Simulation summary

YF3(010), ligand transfer F* + Hacac → acac* + HF, which hands acac to a top Y atom (originally bonded to 8 F), 1.66 nm² slab cell; rev-vdW-DF2//r2SCAN+rVV10 (remark: not checked against measurements); pre-reaction adsorption energy, negative for a bound state -1.08 eV; reaction energy at infinite separation of both reactants and products 0.06 eV; reaction energy before product desorption, relative to the separated reactants -0.75 eV; E_des of the gaseous product 0.81 eV
amorphous Al2O3 between Mo(110) electrodes, O atom (bonded to 3 Al at 1.83 to 1.91 Å and 1 Mo at 2.23 Å; 2.2 Å into the amorphous Al2O3 from the electrode's outer plane) in a stack; r2SCAN ΔSCF (remark: atoms' shifts narrowly missed their lab check; one small model of the interface; the stack has a lower, rebuilt form; the oxide's binding energies are probably too high); O 1s BE (vs. EF, calibrated to one measured line) 531.39 eV